formula; symmetry; system; method; remark; result
monoclinic HfO2; -; interstitial C, net magnetization 1 μB (q = -1), 0 μB (q = -2), metastable geometry for q = -1; DFT (r2SCAN); "one charge is never the lowest (negative U); the host also self-traps holes; from an extrapolated curve; such barriers missed their lab check, and real ones can be far lower"; classical barrier for hole capture at charge state -2 (configuration-coordinate diagram) 0.75 eV
Si; -; Mg substitutional, M_tot = 3 μ_B at q = +1, M_tot = 2 μ_B at q = 0; hybrid DFT (HSE06); "the spin is unsure; from an extrapolated curve; such barriers missed their lab check, and real ones can be far lower"; "ΔE_b for electron capture, q = +1 (classical, from potential energy curves along the configuration coordinate) 1.04 eV; classical barrier for hole capture at charge state 0 (configuration-coordinate diagram) 0.01 eV"
zinc-blende InP; F-43m; Ga on P's site, net spin 1 μB at charge -1 and 0 μB at charge -2; DFT (r2SCAN); "from an extrapolated curve; such barriers missed their lab check, and real ones can be far lower"; classical barrier for hole capture at charge state -2 (configuration-coordinate diagram) 0.65 eV
GaInO4Zn; P2/m; vacant Ga site, cation-ordered structure, total magnetic moment 1 μB for q = 0 and 0 μB for q = -1; DD-r²SCAN; "one charge is never the lowest (negative U); the same atoms are lower as another defect; from an extrapolated curve; such barriers missed their lab check, and real ones can be far lower"; classical barrier for hole capture at charge state -1 (configuration-coordinate diagram) 0.21 eV
beta-N4Si3; P63/m; complex of interstitial H and interstitial O, net magnetization 1 μB (q = 0), 0 μB (q = -1), metastable geometry for q = -1; DFT (r2SCAN); "one charge is never the lowest (negative U); such barriers missed their lab check, and real ones can be far lower"; ΔE_b for electron capture, q = 0 (classical, from potential energy curves along the configuration coordinate) 2.11 eV
β-Ga2O3; C2/m; interstitial C, M_tot = 0 μ_B at q = +4, M_tot = 1 μ_B at q = +3; hybrid DFT (HSE06); "one charge is never the lowest (negative U); the host also self-traps holes; such barriers missed their lab check, and real ones can be far lower"; classical barrier for hole capture at charge state +3 (configuration-coordinate diagram) 0.03 eV
alpha-quartz SiO2; P3221; C on O's site, net spin 1 μB at charge +1 and 2 μB at charge 0, in a metastable form at charge 0; DFT (r2SCAN); "one charge is never the lowest (negative U); one vibration describes it poorly; from an extrapolated curve; such barriers missed their lab check, and real ones can be far lower"; "ΔE_b for electron capture, q = +1 (classical, from potential energy curves along the configuration coordinate) 0.00 eV; nonradiative electron capture barrier in the Marcus approximation, charge state +1 before capture 0.00 eV; Marcus-theory energy barrier to hole capture, initial charge 0 0.24 eV"
HfZrO4; Pc; Co on Hf's site, net spin 2 μB at charge +1 and 3 μB at charge 0, in a metastable form at charge 0; DD-r²SCAN; "the same atoms are lower as another defect; the carrier changes its orbital on the way; a real capture probably passes through an excited state; the host also self-traps holes; such barriers missed their lab check, and real ones can be far lower"; "classical barrier for hole capture at charge state 0 (configuration-coordinate diagram) 0.00 eV; Marcus-theory energy barrier to hole capture, initial charge 0 0.00 eV"
GaN; -; Ga self-interstitial, M_tot = 0 μ_B at q = +3, M_tot = 1 μ_B at q = +2; DD-r²SCAN; "from an extrapolated curve; such barriers missed their lab check, and real ones can be far lower"; "ΔE_b for electron capture, q = +3 (classical, from potential energy curves along the configuration coordinate) 0.11 eV; nonradiative electron capture barrier in the Marcus approximation, charge state +3 before capture 0.13 eV; Marcus-theory energy barrier to hole capture, initial charge +2 0.48 eV"
AlN; -; Ru replacing Al, M_tot = 0 μ_B at q = +1, M_tot = 1 μ_B at q = 0; DD-r²SCAN; "from an extrapolated curve; such barriers missed their lab check, and real ones can be far lower"; ΔE_b for electron capture, q = +1 (classical, from potential energy curves along the configuration coordinate) 2.28 eV
3C-CSi; F-43m; vacant Si site, net magnetization 0 μB (q = 0), 1 μB (q = -1), metastable geometry for q = -1; DFT (r2SCAN); "the spin is unsure; may be a broken-symmetry spin state; such barriers missed their lab check, and real ones can be far lower"; "ΔE_b for electron capture, q = 0 (classical, from potential energy curves along the configuration coordinate) 0.11 eV; nonradiative electron capture barrier in the Marcus approximation, charge state 0 before capture 0.11 eV; classical barrier for hole capture at charge state -1 (configuration-coordinate diagram) 1.10 eV; Marcus-theory energy barrier to hole capture, initial charge -1 0.96 eV"
α-Al2O3; -; O self-interstitial, M_tot = 0 μ_B at q = 0, M_tot = 1 μ_B at q = -1; DD-r²SCAN; "a lower electronic state was found; one charge is never the lowest (negative U); such barriers missed their lab check, and real ones can be far lower"; classical barrier for hole capture at charge state -1 (configuration-coordinate diagram) 0.92 eV
monoclinic ZrO2; P21/c; Li on Zr's site, net spin 0 μB at charge -1 and 1 μB at charge -2; DD-r²SCAN; "one charge is never the lowest (negative U); one vibration describes it poorly; from an extrapolated curve; such barriers missed their lab check, and real ones can be far lower"; "ΔE_b for electron capture, q = -1 (classical, from potential energy curves along the configuration coordinate) 0.02 eV; nonradiative electron capture barrier in the Marcus approximation, charge state -1 before capture 0.00 eV"
Si2N2O; Cmc21; Zn on Si's site, net spin 2 μB at charge 0 and 1 μB at charge -1, in a metastable form at charge -1; DD-r²SCAN; "from an extrapolated curve; such barriers missed their lab check, and real ones can be far lower"; classical barrier for hole capture at charge state -1 (configuration-coordinate diagram) 0.41 eV
zincblende GeSi; F-43m; complex of a vacant Ge site and interstitial F, alloy with ordered site occupancy, spin-only moment 0 μ_B at charge state +1, 1 μ_B at charge state 0; HISS; "the same atoms are lower as another defect; one charge is never the lowest (negative U); from an extrapolated curve; such barriers missed their lab check, and real ones can be far lower"; classical barrier for hole capture at charge state 0 (configuration-coordinate diagram) 0.00 eV
bixbyite In2O3; Ia-3; Cr on In's site, on the In site with 6 O neighbours at a mean 2.19 Å, net spin 1 μB at charge +2 and 2 μB at charge +1; DFT (r2SCAN); "from an extrapolated curve; such barriers missed their lab check, and real ones can be far lower"; "ΔE_b for electron capture, q = +2 (classical, from potential energy curves along the configuration coordinate) 0.02 eV; nonradiative electron capture barrier in the Marcus approximation, charge state +2 before capture 0.04 eV"
wurtzite ZnO; P63mc; vacancy of O next to interstitial H, net spin 1 μB at charge +2 and 0 μB at charge +1, in a metastable form at charge +1; hybrid DFT (HSE06); "one charge is never the lowest (negative U); the pair isn't bound at some charges; such barriers missed their lab check, and real ones can be far lower"; "ΔE_b for electron capture, q = +2 (classical, from potential energy curves along the configuration coordinate) 0.12 eV; nonradiative electron capture barrier in the Marcus approximation, charge state +2 before capture 0.09 eV; classical barrier for hole capture at charge state +1 (configuration-coordinate diagram) 0.01 eV; Marcus-theory energy barrier to hole capture, initial charge +1 0.01 eV"